We ran r2SCAN+rVV10 on a freestanding sheet of Sb2S2Te (2L, parallel, top-layer S over bottom-layer Sb) and found that its bilayer E_bind per unit area is 0.276 J/m2.
We ran DFT-PBEsol on ordered Ta0.5Nb0.5As0.5P0.5 (Pm) (superlattice period 2 + 2) and found that its heat of formation is -0.87 eV/atom.
When ordered CaSnAs0.5P0.5 (P4mm) is calculated with DFT-HSE06, the heat of formation is -0.79 eV/atom.
When ordered Cd0.75Mg0.25S (R3m) is calculated with DFT-HSE06, the heat of formation is -0.94 eV/atom.
We ran DFT-PBEsol on Zn2Ti4ON (C2/m) (superlattice period 2 + 2) and found that its cell volume per atom is 12.3 Å^3/atom.
We ran PBEsol+DMFT on AuCoCaGe2 (I-4m2) and found that its largest long-lived d-shell local moment in the paramagnetic state is 0.784 μB, its largest unscreened (instantaneous) d-shell local moment is 1.530 μB and its quasiparticle mass enhancement factor m*/mb is 2.305.
We ran DFT-r2SCAN on Ag3Cu3Ti2 (P21/m) (superlattice period 2 + 2) and found that its density of electronic states g(E) within roughly 0.4 eV on either side of the Fermi level is 0.649 states/eV per atom.
We ran DFT-r2SCAN on VTaBi2O8 (P2/c) (superlattice period 2 + 2) and found that its cell volume per atom is 15.1 Å^3/atom.
When phi-In2Ag (I4/mcm) is calculated with DFT-PBEsol, the density of electronic states g(E) within roughly 0.4 eV on either side of the Fermi level is 0.390 states/eV per atom.
When Al2Co2Ti (R3m) is calculated with MACE-MPA-0 (machine-learned potential), the cell volume per atom is 13.2 Å^3/atom.
We ran DFT-PBEsol on Rh3Pt3Zr4Hf2 (Pmmm) (superlattice period 1 + 1) and found that its cell volume per atom is 18.0 Å^3/atom.
We ran DFT-r2SCAN on PdYAsP (P4/nmm) and found that its heat of formation is -1.02 eV/atom.
When PdNiCo4Zr4 (Pmmm) (superlattice period 1 + 1) is calculated with DFT (LDA) (remark: doubtful: it includes the strain energy of another functional's geometry), the heat of formation is -0.41 eV/atom.
When Cd3Mg3Se2Te4 (Cm) is calculated with HLE16, the CBM effective mass is 0.22 m₀.
When Pd2Mo (I4/mmm) is calculated with r2SCAN+SOC, the density of electronic states g(E) within roughly 0.4 eV on either side of the Fermi level is 0.715 states/eV per atom.
We ran DFT-PBEsol on Ag2O3 (Fdd2) and found that its hole effective mass mh* harmonically averaged over directions is 2.782 m₀.